formula & space group & case & method & remark & result \\
\hline
gaseous TeCl(NMe2) & - & name: chloro(dimethylamido)tellurium & ωB97X-D3(BJ) & - & Te–Cl distance 2.359 Å; Te–N distance 1.960 Å; ∠Cl–Te–N 100 deg \\
the gas-phase reaction MoO2Cl2 + H2O → MoO2Cl(OH) + HCl & - & - & ωB97M-V//PBE0-D3(BJ) & not checked against measurements; the barrier from the reactants' complex may be much higher & single-step enthalpy of the transition state relative to separated reactants at 298 K 48.6 kJ mol⁻¹; Δ‡G (one step, 298 K, 1 bar, from separated reactants) 91 kJ mol⁻¹; Δ‡G (one step, 500 K, 1 bar, from separated reactants) 120 kJ mol⁻¹; Δ‡G (one step, 700 K, 1 bar, from separated reactants) 149 kJ mol⁻¹ \\
O_i in amorphous In$_2$O$_3$ & - & site that forms a peroxide in charge state 0, with O–In bond lengths of 2.15 and 2.40 Å for one O and 2.20, 2.23 and 2.26 Å for the other & HISS & a learned potential made the glass; not checked against measurements, and a related check on crystals missed; a single hole may be bound too weakly; one site in one model & effective correlation energy U_eff -1.30 eV \\
Si$_{27}$C$_{18}$O$_{45}$H$_{54}$ model of organosilicate glass (SiCOH) with a methyl-to-silicon ratio of 2:3 & - & reaction Si-O + HF → Si-F + H-O of one molecule with one Si-O bond, attack at the Si of one SiO3C1 unit, 1.64 Å bond picked for low saddle-point energy, leaving O shared by 2 Si with a bridging angle of 127° & r²SCAN+rVV10 & barely checked against measurements; the glass is a bond-switching model; probably about 0.2 eV too low, to judge by coupled cluster on molecules & transition state energy E$_{TS}$ (referenced to the free gas and pristine glass) 0.59 eV; E$_{TS}$ − E(lowest state of the molecule beside the bond) 1.03 eV \\
a-In–Ga–Zn–O with cation ratio In:Ga:Zn = 2:1:1 & - & O atom (bonded to 2 In and 1 Zn at 1.88 to 2.12 Å), defect-free, melt-quenched sample 4 & HSE06 on r²SCAN geometries & such values missed their lab check; a learned potential made the glass & ¹⁷O quadrupole coupling constant (C_Q) 4.30 MHz \\
bare Ru(0001) surface & - & surface Ru atom (bonded to H and 9 Ru, and to C of the adsorbate; level with the adsorbate-free surface's top heavy atom) beside reacted tricarbonyl(2,3-dimethylbutadiene)ruthenium (split into C8H10O2Ru (on Ru) and CO (on Ru)), adsorbed at a surface density of 0.99 × 10¹⁴ per cm² & r²SCAN on r²SCAN+rVV10 geometries & other products may be lower & Bader charge on Ru in the ground state 0.04 e; Bader charge on core-ionised Ru, counting the hole's positive charge -0.24 e \\
Cl_Ni defect at the Σ9 (221)[1$\bar{1}$0] symmetric tilt GB in CsCl-type NiAl & - & solute coverage 4.06 atoms/nm² & DFT (r2SCAN) & a lower structure may exist; the solute changed the boundary's structure & d$_{min}$(Cl-Al) 2.45 Å; d$_{min}$(Cl-Ni) 2.57 Å; net atomic charge of the Cl solute from Bader analysis -0.98 e; solute-induced expansion normal to the boundary (relative to the clean boundary) 0.83 Å \\
(0001)-oriented wurtzite Al$_{0.67}$Sc$_{0.33}$N between shorted (110)-oriented molybdenum electrodes & - & 8 cation planes thick, ordered alloy with zigzag chains of the rarer cation, bcc Mo strained to fit the film, abrupt single-domain model, with 1 N added for each outermost cation at its top interface, polarized away from the top interface & HSE06 band edges on the r²SCAN+rVV10 line-up & this method missed its lab check; an electrode reconstructed & E$_C$ − E$_F$ at the interface that the polarisation points away from 2.47 eV; Φ$_n$ (P pointing toward the interface) 1.65 eV; hole barrier height for polarization directed away from the interface 1.60 eV; Schottky barrier for holes Φ$_{Bp}$ (P toward the contact) 2.41 eV \\
a regular Zn-O bond near the interface of amorphous Al2O3 on amorphous InGaZn4O7 & - & 0.2 Å into the amorphous Al2O3 from interface 1, total charge 0, reaction: Zn-O + H2 → Zn-H + H-O & HISS + transition-state theory with a kT/h prefactor & one path at one site in one model; not checked against measurements & log10 of the ZPE-corrected forward rate constant in s⁻¹ at 125 °C -10.0; log10 of the ZPE-corrected forward rate constant in s⁻¹ at 400 °C -0.4; log10 of the backward rate constant in s⁻¹, including ZPE correction, at 125 °C 7.8; log10 of the backward rate constant in s⁻¹, including ZPE correction, at 400 °C 10.1 \\
amorphous HfO2 with 6.7 OH per nm² & - & reaction HfCl4 → HfCl3* + Cl*, 1.19 nm² cell, gas at 10 Pa & transition-state theory on optB88-vdW//r²SCAN+rVV10 & r2SCAN+rVV10 missed its lab check on sticking probabilities; one patch of a glass that a learned potential made & log10 of the forward rate constant from the adsorbed state (s⁻¹) at 250 °C 6.0 \\
TiAl$_3$ & I4/mmm, No. 139 & cobalt diffusion via vacancies, Al-site substitutional–vacancy pair, vacancy also on the Al site & PBEsol on r²SCAN geometries & not checked against measurements; the host rearranges differently round the pair and the lone vacancy & solute–vacancy binding energy (positive = attractive) 0.29 eV \\
gaseous Rh(PMe3)⁺ & - & triplet, cation of: (trimethylphosphine)rhodium & B2GP-PLYP-D3(BJ)//ωB97X-D3(BJ) & the singlet is spin-contaminated, so the true gap may differ much & electronic energy difference (singlet minus triplet) 0.24 eV \\
periodic (001) heterostructure of rutile-structured TiO$_2$ and SiO$_2$ & - & layers alternately 5 and 1 cation planes thick, unstressed C2/m cell, parent rutile coordinate system with a ≤ b & DFT (LDA) & the same calculation in r2SCAN+rVV10 missed its lab check; undoped rutile TiO2 comes out much too soft & ω$_{soft}$ (E ∥ a) 99 cm-1; b-axis soft-mode frequency 99 cm-1; soft-mode wavenumber along c 129 cm-1; relative weight of the soft mode in the phonon part of the permittivity (E ∥ a) 0.13; ratio of the soft-mode dielectric strength to the ionic permittivity along b 0.13; ratio of the soft-mode dielectric strength to the ionic permittivity along c 0.52 \\
a-InGaZnO$_4$ obtained at a quenching rate of 3 K ps⁻¹ & - & O atom (bonded to 1 In and 2 Ga; 3.18 Å from the defect) at an O vacancy (charge 0; the missing O was bonded to 3 In; nearest metals In at 1.7 Å, In at 2.1 Å, In at 2.4 Å, Ga at 2.9 Å and Ga at 3.5 Å) & DFT (r2SCAN) & such values missed their lab check; a learned potential made the glass & ¹⁷O quadrupole coupling constant (C_Q) 4.90 MHz; electric field gradient asymmetry parameter 0.40 \\
single O vacancy in the near-interface region of an amorphous Al$_2$O$_3$/($\bar{2}$01)-oriented β-Ga$_2$O$_3$ structure & - & interface 2, depth 5.4 Å into a-Al$_2$O$_3$, 3 aluminum neighbors & TASK & one site in one model; shallow levels aren't counted; a lower structure may be missing & stable charge with the Fermi level at the VBM of β-Ga2O3 2 e; stable charge with the Fermi level at the CBM of β-Ga2O3 0.00 e \\
the first transition state in the aqueous cleavage of the B-N bond of B(OH)2-NHBH2 (a cluster model of boron nitride) by HF2⁻ & - & 3 further explicit waters, etchant at 1 mol/L, associative path; at this point: B-F forms & ωB97M-V/SMD//B3LYP-D4 & - & WBI(B–N_leaving) 0.84; q$_{IAO}$(central B) 0.88 e; IAO charge q(N) of the leaving atom -0.81 e; B-F Wiberg bond order (forming bond) 0.32 \\
Si & Fd$\bar{3}$m, No. 227 & ordered alloy formed by replacing 1 out of every 16 Si atoms with Se, Si$_{15}$Se (F$\bar{4}$3m), uncharged cell, pure shear stress on (111) along [11$\bar{2}$], other stresses zero & HSE06 on r²SCAN geometries & on a coarse k-mesh that may miss the band edges & band gap at the r2SCAN peak stress (highest occupied to lowest unoccupied level, zero if the solute adds carriers) 0.00 eV \\
AlMe3 adsorbed on bare InP(110) & - & coverage 0.68 per nm², intact & r²SCAN+rVV10 & - & substrate deformation energy E$_{def}$,sub 0.22 eV; energy cost of distorting the adsorbate from its free geometry to its adsorbed geometry 0.70 eV; interaction energy between the distorted adsorbate and distorted surface -2.37 eV; nonlocal dispersion contribution to the adsorption energy -0.36 eV \\
α-cristobalite SiO$_2$(101) slab with single (Q3) silanols at a coverage of 4.9 nm⁻² & - & C atom (in C2H8NOSi; bonded to 3 H and N; one of 2 alike) of the adsorbed product of the step O-SiH(NMe2)2* + H2O → O-SiH(NMe2)(OH)* + HNMe2 (earlier: SiH(NMe2)3 binds at O-H and loses NMe2 as HNMe2), adsorbed at a surface density of 0.61 × 10¹⁴ per cm² & PBEsol ΔSCF on r²SCAN+rVV10 geometries & its lab check passed, but had no case like this; the product may have lower forms & C 1s core-level binding energy (CLBE, from the surface's pre-adsorption vacuum level, aligned to one measured peak) 291.24 eV \\
gaseous AsH2(NEtMe) & - & name: (ethylmethylamino)arsine & B2GP-PLYP-D3(BJ)//ωB97X-D3(BJ) & not checked against measurements & vertical ionization potential 8.32 eV \\
CoSn & P6/mmm, No. 191 & glide by [0001] on the (01$\bar{1}$0) slip plane, interplanar spacing 1.51 Å at the slip plane & DFT (r2SCAN) & not checked against measurements; an electronic state is unsure; a lower, probably false magnetic state was set aside & unstable SFE with out-of-plane relaxation only 1793 mJ/m²; fractional slip displacement at the energy maximum, relaxed only along the plane normal 0.5 \\
2H-WS$_2$ & P6$_3$/mmc, No. 194 & Ir$_\text{W}$ defect & r²SCAN+rVV10 with HSE06 band edges & such peaks were too low in GaN & PL band maximum ħω_max for radiative capture of a VBM hole in charge state -1 0.67 eV \\
an extra Na atom in organosilicate glass (SiCOH) with one methyl group to three Si & - & charge +1, mean over cells & HSE06 on r²SCAN geometries & not checked against measurements; the glass is a bond-switching model & barrier for 10 Å migration out of its deepest site 0.60 eV \\
zincblende BP & F$\bar{4}$3m, No. 216 & Sb$_\text{B}$ defect, in the q = +2 charge state & hybrid DFT (HSE06) & from a small supercell, whose images affect the defect strongly & d_Sb–P (4 nearest P) 2.32 Å; harmonic antimony–phosphorus stretch constant for the 4 closest phosphorus atoms 16.7 eV/Å² \\